Calculated properties

Compound & Symmetry & Case & Functional & Maximum local spin moment [Bohr magnetons] & experimental value \\
\hline
V$_4$MnB$_2$Ge & #140 & - & PBE & 0.870 & - \\
CdCl2-type NiCl2 & R-3m & -3% biaxial strain in the (0001) plane & B3LYP & 1.569 & unstrained NiCl2 (CdCl2 type, R-3m): ordered moment 2.11 μB (for Ni) \\